{"compound": "a-Si3N4 slab terminated by NH2 (4.3 nm⁻²) and NH (4.3 nm⁻²)", "system": "reaction RuO4 → RuO4* (in which the surface's Si-N bond parts) at a full inhibitor layer of 1,2,4-triazole (bound by triazole + NH2* → C2H2N3* + NH3; 3.4 per nm²), less one molecule per cell,, supercell area 1.16 nm², p_gas = 10 Pa", "method": "transition-state theory on r²SCAN+rVV10", "remark": "not checked against measurements; from a constrained structure, not a true saddle; its edge-sharing tetrahedra may be unusually reactive; one patch of a glass that a learned potential made; the final products' energy is unknown; the slab has a lower form; with estimated vibrations", "log10 of the net rate per site in s⁻¹, ignoring competing reactions (150 °C)": -32.3, "log10 of the net rate per site in s⁻¹, ignoring competing reactions (250 °C)": -26.0, "log10 of the net rate per site in s⁻¹, ignoring competing reactions (350 °C)": -21.7}
{"compound": "short-circuited Ti(0001)/wurtzite Al0.67Sc0.33N(0001)/Ti(0001) capacitor", "system": "8 cation planes across the film, ordered cation sublattice with zigzag chains of the minority species, film's in-plane lattice imposed on hcp Ti, no domain walls", "method": "TASK on r²SCAN+rVV10 geometries", "remark": "the same calculation in r2SCAN+rVV10 missed its lab check; an electrode reconstructed; an interface reacted; includes any change in the interface's bonding", "change in the electron barrier on polarization switching (pointing away from the electrode minus toward it) [eV]": -0.29}
{"compound": "amorphous Ga2O3", "system": "O atom (bonded to 3 Ga; 3.24 Å from the defect) at an O vacancy (charge 0; the missing O was bonded to 3 Ga; nearest metals Ga at 1.5 Å, Ga at 1.7 Å, Ga at 2.2 Å, Ga at 3.3 Å and Ga at 3.5 Å)", "method": "r2SCAN meta-GGA", "remark": "such values missed their lab check; a learned potential made the glass", "quadrupole coupling C_Q of ¹⁷O [MHz]": 6.54, "field-gradient asymmetry η": 0.19}
{"compound": "otherwise H-covered Si(001)-2×1 with unrebonded SB steps", "system": "reaction SiH2Cl2(g) → SiHCl2* + H* (dissociative adsorption) at two neighbouring atoms of a step's edge (bare Si and bare Si), 4.73 nm² cell", "method": "transition-state theory on rev-vdW-DF2//r²SCAN+rVV10", "remark": "r2SCAN+rVV10 missed its lab check on barriers; a spin crossing wasn't calculated", "log10 of the rate of crossing the barrier in s⁻¹ (from the gas at 1 Torr, per free site, 400 °C)": 3.1, "log10 of the rate of crossing the barrier in s⁻¹ (from the gas at 1 Torr, per free site, 600 °C)": 2.8, "log10 of the rate of crossing the barrier in s⁻¹ (from the gas at 1 Torr, per free site, 800 °C)": 2.6, "log10 of the rate of crossing the barrier in s⁻¹ (from the gas at 1 Torr, per free site, 1000 °C)": 2.5, "log10 of the rate constant of crossing the barrier in s⁻¹ (from the adsorbed state, 400 °C)": 11.6, "log10 of the rate constant of crossing the barrier in s⁻¹ (from the adsorbed state, 600 °C)": 11.6}
{"compound": "monoclinic HfZrO4", "space_group": "Pc, monoclinic", "system": "Zn_Hf, -2 charge state, polar o-phase, Hf and Zr ordered on alternate (001) planes", "method": "r2SCAN meta-GGA", "remark": "such values missed their lab check", "initial-state O 1s binding-energy shift from the perfect crystal (one atom 3.2 Å from the defect's centre) [eV]": -0.25, "initial-state O 1s binding-energy shift from the perfect crystal (one atom 3.6 Å from the defect's centre) [eV]": -0.28}
{"compound": "amorphous SiO2 bearing 4.1 OH groups per square nanometer", "system": "N atom (in C4H12N2Sn; bonded to 2 C and Sn) of the adsorbed product of the step O-H* + O-Sn(NMe2)3* → (O)2Sn(NMe2)2* + HNMe2 (earlier: Sn(NMe2)4 binds at O-H and loses NMe2 as HNMe2), adsorption density 0.69 nm⁻²", "method": "r²SCAN ΔSCF on r²SCAN+rVV10 geometries", "remark": "not checked against measurements; one small patch, and a learned potential made the glass; the surface is metastable, as it has a lower form; the product may have lower forms", "core-level N 1s binding-energy shift (relative to N bonded to 2 C and Sn in gaseous Sn(NMe2)4) [eV]": 0.93, "initial-state part of the N 1s shift (relative to N bonded to 2 C and Sn in gaseous Sn(NMe2)4) [eV]": 1.47, "final-state (screening) part of the N 1s shift (relative to N bonded to 2 C and Sn in gaseous Sn(NMe2)4) [eV]": -0.54}
{"compound": "reaction AlH(Me-amd)* → Al(Me-amd)* + H* on Al-terminated RuAl(100)", "system": "Me-amd: N,N'-dimethylacetamidinate", "method": "RPBE//rev-vdW-DF2", "activation barrier from the adsorbed reactant [eV]": 0.93}
{"compound": "Pca2_1 HfO2 (100) slab in vacuum (6 cation layers)", "system": "polar axis c, 1×2 cell, bare, doped with 1 Si for Hf per 51 Å² cell, dopants in the middle layers", "method": "r²SCAN+rVV10", "remark": "not checked against measurements; includes the doped film's leaving its phase; the k-mesh can miss a band edge", "ionisation energy (face with the higher vacuum level) [eV]": 7.65, "ionisation energy (face with the lower vacuum level) [eV]": 7.56, "electron affinity (face with the higher vacuum level) [eV]": 3.41, "electron affinity (face with the lower vacuum level) [eV]": 3.33, "calculated band gap (counting any surface states) [eV]": 4.24}
{"compound": "BP", "space_group": "F-43m", "system": "90° Shockley partial, Burgers vector 1/6⟨112⟩, line along ⟨110⟩, glide plane (111), core structure: glide set, with the single-period reconstruction, dipole array with cores 16 Å apart", "method": "r2SCAN meta-GGA", "remark": "not checked against measurements", "lowest change in an atom's Voronoi volume from the bulk (at the P core) [%]": -6.4, "highest change in an atom's Voronoi volume from the bulk (at the P core) [%]": 10.6}
{"compound": "TS of the ligand exchange TiI4(g) + Al(C2H5)3(g) → Ti(C2H5)I3(g) + Al(C2H5)2I(g)", "system": "S = 0 pathway, step 1 of 2", "method": "ωB97X-D3(BJ)", "Al-I distance (bond that the reaction forms) [Å]": 2.80, "Al-I Mayer bond order (bond that the reaction forms)": 0.31}
{"compound": "In-doped wurtzite AlN with In on 8.33% of cation sites, confined to alternate (0001) planes", "system": "mechanically free, Al44In4N48 cell, lowest of the unconstrained pathways found for reversing the polarization of 48 formula units", "method": "r²SCAN+rVV10", "remark": "not checked against measurements", "switching barrier [meV per formula unit]": 95.1}
{"compound": "cyclo[CH(SiCl2)CHCHCHCH] on Ru/Si-terminated CsCl-type RuSi(110)", "method": "rev-vdW-DF2", "longest C-C bond length within the adsorbate [Å]": 1.53}
{"compound": "amorphous multicomponent oxide with In, Ga and Zn cations in a mole ratio of 3:1:1", "system": "O atom (bonded to 4 In; 3.08 Å from the defect) at interstitial H (charge +1; as a hydroxyl; nearest metals In at 2.6 Å, In at 2.7 Å, Zn at 2.9 Å, In at 2.9 Å and In at 3.1 Å)", "method": "HSE06 on r²SCAN geometries", "remark": "such values missed their lab check; a learned potential made the glass", "quadrupole coupling C_Q of ¹⁷O [MHz]": -2.84}
{"compound": "C on O's site in a stack of monoclinic HfO2(010) between TiN(001) electrodes", "system": "9.3 Å from the electrode's outer plane at interface 1, in the monoclinic HfO2, at a site bonded to 3 Hf, 9.4×10¹³ per cm²", "method": "LAK", "remark": "one site in one model", "charge state at the electrode's Fermi level [e]": -2, "number of Bader electrons that the electrode gains from the defect": -0.94, "Bader charge of the C atom [e]": -2.02}
{"compound": "tetragonal (P42/nmc) ZrO2 with Y on 12.5% of the cation sites and compensating vacancies on 3.12% of the O sites", "system": "clamped to the polar phase's (111) plane at -2% biaxial strain, in its own lowest orientation, one quasi-random Zr28Y4O62 cell", "method": "r²SCAN+rVV10", "mean Born effective charge of Y [e]": 3.98, "mean Born effective charge of Zr [e]": 5.39, "mean Born effective charge of O [e]": -2.69}
{"compound": "the gas-phase dissociative electron attachment e⁻ + PCl2Br → PCl2⁻ + Br", "method": "B2GP-PLYP-D3(BJ)//ωB97X-D3(BJ)", "remark": "not checked against measurements", "thermochemical threshold energy at 0 K [eV]": 1.02}
{"compound": "CoSi2", "space_group": "Fm-3m", "system": "free-standing 3.07 nm thick (111) film, 30 atomic layers, both faces Si-terminated and cut 0.77 Å above the next Co layer, with 8.2 O atoms/nm² adsorbed in an ordered layer on the top face", "method": "r2SCAN meta-GGA", "remark": "this method missed its lab check on elements' work functions", "work function (mean of the top and bottom faces) [eV]": 6.18}
{"compound": "gaseous IrF3(OH)", "system": "name: trifluoro(hydroxo)iridium", "method": "ωB97X-D3(BJ)", "largest F-Ir-O angle [degrees]": 179}
{"compound": "neutral Mg atom interacting with a neutral Ba atom in vacuum", "system": "lowest-energy state found, separate α and β spatial orbitals", "method": "scalar-relativistic r²SCAN", "expectation value of S² (3 Å apart)": 2.03, "expectation value of S² (3.25 Å apart)": 2.03, "expectation value of S² (3.5 Å apart)": 0.65}
{"compound": "reaction Mo(CO)* → Mo* + CO* on Si-terminated tetragonal MoSi2(112)", "method": "r²SCAN+rVV10//rev-vdW-DF2", "remark": "the same calculation in rev-vdW-DF2 missed its lab check; the top lies below the separated reactants or products", "activation barrier from the adsorbed reactant [eV]": 1.27}
{"compound": "vacancy-compensated HfO2:Al (space group Pca21, 6.25 at.% Al on a cation basis, 1.56% of O sites empty, dopants filling neighboring cation planes ⊥ c in turn)", "system": "zero stress, Hf30Al2O63 supercell, homogeneous switching with the polar and spacer layers exchanging roles", "method": "HSE06 on r²SCAN+rVV10 geometries", "remark": "another path to the same state is lower", "calculated band gap (at the transition state) [eV]": 5.66}
{"compound": "amorphous Ta2O5 surface bearing 4.7 OH groups per nm²", "system": "reaction [C2H5O]* + Ru(EtCp)2 → EtCp* + [C2H5O]Ru(EtCp) (Ru(EtCp)2 = bis(ethylcyclopentadienyl)ruthenium) at a full inhibitor layer of ethanol (bound by EtOH + OH* → C2H5O* + H2O; 4.7 per nm²), supercell area 1.27 nm², p_gas = 10 Pa", "method": "transition-state theory on HSE06-D3(BJ)//r²SCAN+rVV10", "remark": "not checked against measurements; from a constrained structure, not a true saddle; one patch of a glass that a learned potential made; the products lie above the transition state; the separated products may be too high; the slab has a lower form; with estimated vibrations", "log10 of the net rate per site in s⁻¹, ignoring competing reactions (150 °C)": -29.4, "log10 of the net rate per site in s⁻¹, ignoring competing reactions (250 °C)": -24.2, "log10 of the net rate per site in s⁻¹, ignoring competing reactions (350 °C)": -20.7}
{"compound": "sudburyite (PdSb)", "space_group": "P63/mmc", "system": "r2SCAN structure", "method": "r²SCAN + Boltzmann transport with a constant mean free path", "remark": "not checked against measurements", "transverse orbital magnetoresistance Δρ/ρ (averaged over three axes, with field times mean free path at 100 T nm) [%]": 1.1, "transverse orbital magnetoresistance Δρ/ρ (averaged over three axes, with field times mean free path at 1000 T nm) [%]": 31, "longitudinal orbital magnetoresistance Δρ/ρ (averaged over three axes, with field times mean free path at 100 T nm) [%]": 0.65, "longitudinal orbital magnetoresistance Δρ/ρ (averaged over three axes, with field times mean free path at 1000 T nm) [%]": 14}
{"compound": "InGaZnO4 with an amorphous structure", "system": "O atom (bonded to 1 In, 1 Ga and 1 Zn; 3.78 Å from the defect) at interstitial H (charge +1; as a hydroxyl; nearest metals Ga at 2.5 Å, Zn at 2.6 Å, Zn at 2.7 Å, In at 2.7 Å and Zn at 3.1 Å)", "method": "r2SCAN meta-GGA", "remark": "such values missed their lab check; a learned potential made the glass", "quadrupole coupling C_Q of ¹⁷O [MHz]": 3.32, "field-gradient asymmetry η": 0.80}
{"compound": "the reaction H2* → 2 H* on Rh(111) precovered with 7.0 Cl per nm²", "system": "1.01 nm² cell", "method": "rev-vdW-DF2", "remark": "not checked against measurements", "reaction energy (each species adsorbed separately) [eV]": -0.46}
{"compound": "ionizing collision of an electron with a free GeF2(NH2) molecule producing GeF(NH2) + F⁺ + 2e", "method": "CCSD(T)//ωB97X-D3(BJ)", "remark": "not checked against measurements", "thermochemical threshold energy at 0 K [eV]": 20.44}
{"compound": "bare Mo(110) surface", "system": "reaction MoCl5 → MoCl4* + Cl* at a full inhibitor layer of (dimethylamino)trimethylsilane (bound by SiMe3(NMe2) → SiC5H14N* + ½ H2; 2.0 per nm²), simulation cell cross-section 1.54 nm²", "method": "r²SCAN+rVV10", "remark": "not checked against measurements; from a constrained structure, not a true saddle; the inhibitors move aside, over an unknown barrier", "transition-state energy (relative to the separated reactants) [eV]": -6.25}
{"compound": "(2×2)-O_hcp/Ru(0001) at θ_O = 0.25", "system": "surface Ru atom (bonded to O and 9 Ru, and to Cl of the adsorbate; 1.1 Å below the adsorbate-free surface's top heavy atom; one of 4 alike) beside reacted SiCl4 (split into Cl2Si (on O and Ru) and 2 × Cl (on Ru)), adsorption density 0.99 nm⁻²", "method": "r²SCAN+rVV10", "remark": "other products may be lower", "bond length Ru-O [Å]": 2.03, "shortest bond length Ru-Ru [Å]": 2.59, "longest bond length Ru-Ru [Å]": 2.84, "bond length Ru-Cl (to the adsorbate) [Å]": 2.47}
{"compound": "cubic ZrC", "space_group": "Fm-3m, cubic", "system": "Ru diffusion via vacancies, substitutional on the Zr site, paired with V_Zr", "method": "r2SCAN meta-GGA", "Bader charge of Ru (in the lowest state) [e]": 0.52, "magnetic moment of Ru (in the lowest state) [μB]": 0.0, "relaxation volume (in the lowest state) [Å³]": -3.8, "shortest Ru-C distance (in the lowest state) [Å]": 1.92}
{"compound": "the gas-phase reaction ReCp(CO)2(PH3) → ReCp(CO)(PH3) + CO", "method": "a collision-limit estimate on PBE0-D3(BJ)", "remark": "not checked against measurements; a ground state's spin is unsure", "log10 of an upper bound on the high-pressure rate constant in s⁻¹ (200 °C)": -16.4, "log10 of an upper bound on the high-pressure rate constant in s⁻¹ (300 °C)": -10.3, "log10 of an upper bound on the high-pressure rate constant in s⁻¹ (400 °C)": -6.1}
{"compound": "Pd_4 on clean TiN(100)", "system": "minimum-energy configuration found, non-reacted with the surface", "method": "RPBE", "remark": "the same calculation in r2SCAN+rVV10 missed its lab check", "binding energy per atom against isolated adatoms (positive if bound) [eV]": 0.55, "energy to detach one atom as an isolated adatom [eV]": 1.08, "binding energy per atom against free atoms (positive if bound) [eV]": 2.40, "energy to split into adsorbed clusters of 2 and 2 atoms [eV]": 1.23}
{"compound": "Br⁻ + NHBr⁺ ion-pair channel of gas-phase NHBr2 under electron impact", "method": "r²SCAN-D4//ωB97X-D3(BJ)", "remark": "not checked against measurements; a ground state's spin is unsure", "thermochemical threshold energy at 0 K [eV]": 8.30}